Computed values

ThAg2Cd (space group Fm-3m) by r²SCAN -> density 10.32 g/cm³, energy above competing phases 7 meV/atom, cohesive energy 3.34 eV/atom, states at Fermi level 0.43 per eV per atom
RhIrS3 (space group R-3) by r²SCAN -> density 7.93 g/cm³, energy above competing phases -6 meV/atom, cohesive energy 4.86 eV/atom
RbSb4O6Cl (space group P6/mmm) by r²SCAN+rVV10 -> density 4.45 g/cm³, energy above competing phases 86 meV/atom, cohesive energy 4.04 eV/atom
Ir3Se8 (space group R-3) by r²SCAN -> density 9.22 g/cm³, energy above competing phases -14 meV/atom, cohesive energy 4.14 eV/atom, states at Fermi level 0.38 per eV per atom